First-principles data

At the r2SCAN (VASP) level, interstitial H at the triple Shockley stacking fault (5,3) on (0001) in SiC (P63mc) (4H polytype, Zhdanov numbers counted towards the Si face, charge +1) (remark: a relaxation didn't converge) shows a q_Bader(H) at the lowest-energy site in or beside the fault of 0.1 e, a minimum H–C separation for the most stable site at or adjacent to the fault of 1.114 Å, a net atomic charge of H from Bader analysis, far from the fault of 0.0 e and a shortest H–C bond length far from the fault of 1.114 Å.
According to r²SCAN, interstitial H in Ni2Si (Pnma) (another low site, H next to 3 Ni and 2 Si, 1.58 Å from the nearest ideal Ni site) has a H Bader charge of -0.40 e and a QTAIM atomic basin volume of H of 3.2 Å3.
According to r²SCAN, an O vacancy holding one H in amorphous In-Ga oxide (In:Ga = 1:5) (charge 0, with H bonded to Ga at 1.58 Å, and 2.46 Å from the nearest O) (remark: a learned potential made the glass) has a net Bader charge of H of -0.42 e.
According to r²SCAN, one additional H atom incorporated in an amorphous Mo2C matrix (single-cell value, site of lowest energy, neighbors Mo (1.88 Å), Mo (2.01 Å), Mo (2.11 Å), Mo (2.12 Å)) (remark: a learned potential made the glass) has a q_Bader(H) of -0.44 e, a partial atomic volume Ω_H (rough estimate) of 1.7 Å3 and a largest shift in a host atom's position (one molybdenum atom) of 0.05 Å.
According to r²SCAN, a substitutional H on an O site in amorphous gallium zinc oxide (Ga/Zn = 5/1) (charge: 0, H–Ga bonds: 1.61 Å and 2.03 Å, nearest O to H: 2.61 Å) (remark: a learned potential made the glass) has a net Bader charge of H of -0.47 e.
At the r²SCAN level, interstitial H (H_i) in Zr (P63/mmc) (global minimum before adding zero-point vibrational energy, hydrogen 4-coordinated by zirconium) shows a H Bader charge of -0.90 e and a QTAIM atomic basin volume of H of 6.6 Å3.
According to r²SCAN, interstitial H in amorphous In-Ga-Zn oxide (In:Ga:Zn = 3:2:1) (charge 0, with H bonded to Zn at 1.68 Å, and 2.27 Å from the nearest O) (remark: a learned potential made the glass) has a net Bader charge of H of -0.18 e.
According to r²SCAN, cleavage along a (111) plane decorated with H interstitials in Si (Fd-3m) (hydrogen sheet concentration 1.95/nm², equivalent to 1 in every 4 primitive planar cells, neutral supercell, split at an interlayer distance of 2.36 Å and then relaxed, H on the exposed face) (remark: may be of another magnetic state) has a H Bader charge of -0.63 e, a shortest H-Si interatomic distance of 1.491 Å, a H height above the topmost host atom of 1.49 Å and an atomic magnetic moment of hydrogen of 0.00 Bohr magnetons.